Computed values

1. an O vacancy holding two H in amorphous In-Ga-Zn oxide (In:Ga:Zn = 4:2:3), mean over sites: HSE06 (relaxed in HSE06) (remark: a learned potential made the glass; not checked against measurements; in r2SCAN it would probably ionise first at some sites) min. hopping barrier (single hop), H moving among metals, charge state 0 0.67 eV
2. an O vacancy in amorphous InGaZnO4 of low density (4.75 g/cm³), mean over 3 sites with 1 In + 2 Ga around the O site: HSE (remark: a learned potential made the glass; not checked against measurements) Em,min for one vacancy hop, q = +2 0.43 eV
3. H_i in a-In-Ga-O (In:Ga = 1:5), mean of 9 sites, metal coordination of the hydroxyl O: 1 In + 1 Ga: HSE (remark: a learned potential made the glass; not checked against measurements) Ea,min (single proton hop to another O, q = +1) 0.84 eV
4. substitutional hydrogen on an oxygen site, H_O, in amorphous indium gallium zinc oxide (In:Ga:Zn = 2:1:1), average over sites: HSE06 (relaxed in HSE06) (remark: a learned potential made the glass; not checked against measurements) minimum barrier for a single hop converting M–H to hydroxyl, q = +1 1.25 eV, min. hopping barrier (single hop), H moving among metals, charge state +1 1.72 eV
5. an O vacancy holding two H in amorphous In-Ga-Zn oxide (In:Ga:Zn = 2:3:1), mean over sites: HSE06 (relaxed in HSE06) (remark: a learned potential made the glass; not checked against measurements; in r2SCAN it would probably ionise first at some sites; a larger cell would probably lower r2SCAN's barrier at some sites) lowest single-step barrier for H2 formation from two metal-bound H atoms in charge state 0 1.43 eV
6. substitutional H on an O site in amorphous indium gallium oxide (In/Ga = 1/2), mean over 3 sampled sites with 3 Ga nearby: HSE (remark: a learned potential made the glass; not checked against measurements) minimum barrier for a single hop converting M–H to hydroxyl, q = +1 1.29 eV
7. substitutional hydrogen on an oxygen site, H_O, in amorphous indium gallium zinc oxide (In:Ga:Zn = 1:3:6), mean over the 8 sites having 1 Ga and 3 Zn as neighbours: HSE (remark: a learned potential made the glass; not checked against measurements) minimum barrier for a single hop converting M–H to hydroxyl, q = +1 1.33 eV
8. O-vacancy defect in an a-Ga-Zn-O film composition of Ga:Zn = 1:2 (atomic), mean value for 3 oxygen sites, each 4-fold coordinated by zinc: HSE (remark: a learned potential made the glass; not checked against measurements) Em,min for one vacancy hop, q = +2 0.73 eV
9. an O vacancy holding one H in amorphous Ga-Zn oxide (Ga:Zn = 5:1), mean over 14 sites with 3 Ga around the site: HSE (remark: a learned potential made the glass; not checked against measurements) min. hopping barrier (single hop), H moving among metals, charge state +1 1.44 eV
10. substitutional H on an O site in amorphous indium gallium oxide (In/Ga = 3/1), mean over 5 sampled sites with 4 In nearby: HSE (remark: a learned potential made the glass; not checked against measurements; in r2SCAN it would probably ionise first at some sites) minimum barrier for a single hop converting M–H to hydroxyl, q = +1 1.26 eV
11. substitutional hydrogen on an oxygen site, H_O, in amorphous indium gallium zinc oxide (In:Ga:Zn = 3:2:1), average over sites: DD-PBE0 (remark: a learned potential made the glass; not checked against measurements; in r2SCAN it would probably ionise first at some sites) minimum barrier for a single hop converting M–H to hydroxyl, q = +1 1.33 eV, min. hopping barrier (single hop), H moving among metals, charge state +1 1.60 eV
12. oxygen vacancy (V_O) in amorphous indium gallium zinc oxide with In:Ga:Zn = 5:1:3, average over sites: HSE (remark: a learned potential made the glass; not checked against measurements) Em,min for one vacancy hop, q = +2 0.66 eV
13. substitutional H on an O site in amorphous indium zinc oxide (In/Zn = 2/1), mean over the 6 sites having 3 In and 1 Zn as neighbours: HSE (remark: a learned potential made the glass; not checked against measurements; in r2SCAN it would probably ionise first at some sites) minimum barrier for a single hop converting M–H to hydroxyl, q = +1 1.50 eV, min. hopping barrier (single hop), H moving among metals, charge state +1 1.30 eV
14. H_i in a-In-Zn-O (In:Zn = 1:5), mean over 5 sampled sites with 3 Zn nearby: HSE (remark: a learned potential made the glass; not checked against measurements; in r2SCAN it would probably ionise first at some sites; a larger cell would probably lower r2SCAN's barrier at some sites) min. hopping barrier (single hop), H moving among metals, charge state -1 0.86 eV
15. H_i in a-In-Ga-O (In:Ga = 2:1), average over sites: r²SCAN (remark: a learned potential made the glass; not checked against measurements; in r2SCAN it would probably ionise first at some sites) min. hopping barrier (single hop), H moving among metals, charge state -1 0.81 eV
16. an O vacancy holding one H in amorphous In-Ga-Zn oxide (In:Ga:Zn = 3:1:1), mean over sites: HISS (remark: a learned potential made the glass; not checked against measurements; in r2SCAN it would probably ionise first at some sites) minimum barrier for a single hop converting M–H to hydroxyl, q = +1 1.39 eV, min. hopping barrier (single hop), H moving among metals, charge state +1 1.47 eV
17. substitutional hydrogen on an oxygen site, H_O, in amorphous indium gallium zinc oxide (In:Ga:Zn = 1:3:2), mean over the 5 sites having 2 Ga and 1 Zn as neighbours: HSE (remark: a learned potential made the glass; not checked against measurements) minimum barrier for a single hop converting M–H to hydroxyl, q = +1 1.16 eV
18. H_i in a-Ga-Zn-O (Ga:Zn = 1:1), average over sites: DD-PBE0 (remark: a learned potential made the glass; not checked against measurements) Ea,min (single proton hop to another O, q = +1) 0.77 eV
19. V_O-2H complex in a-InGaZnO with In:Ga:Zn = 10:1:1, average over sites: HSE (remark: a learned potential made the glass; not checked against measurements; a larger cell would probably lower r2SCAN's barrier at most sites) lowest single-step barrier for H2 formation from two metal-bound H atoms in charge state 0 1.34 eV
20. an O vacancy in amorphous In-Ga-Zn oxide (In:Ga:Zn = 1:1:4), mean over sites: r²SCAN (remark: a learned potential made the glass; not checked against measurements) Em,min for one vacancy hop, q = +2 0.59 eV
21. O vacancy with two H inside, in amorphous InZnO (cation ratio In:Zn = 5:1), average over sites: r²SCAN (remark: a learned potential made the glass; not checked against measurements) min. hopping barrier (single hop), H moving among metals, charge state 0 0.71 eV
22. V_O-2H complex in a-InGaZnO with In:Ga:Zn = 1:2:1, average over sites: HSE06 (relaxed in HSE06) (remark: a learned potential made the glass; not checked against measurements; a larger cell would probably lower r2SCAN's barrier at some sites) lowest single-step barrier for H2 formation from two metal-bound H atoms in charge state 0 1.26 eV
23. O-vacancy defect in an a-In-Zn-O film composition of In:Zn = 1:3 (atomic), average over sites: HSE (remark: a learned potential made the glass; not checked against measurements) Em,min for one vacancy hop, q = +2 0.57 eV
24. H_i in a-In-Zn-O (In:Zn = 1:2), mean over the 3 sites having 2 In and 1 Zn as neighbours: HSE (remark: a learned potential made the glass; not checked against measurements; in r2SCAN it would probably ionise first at some sites; a larger cell would probably lower r2SCAN's barrier at some sites) min. hopping barrier (single hop), H moving among metals, charge state -1 0.51 eV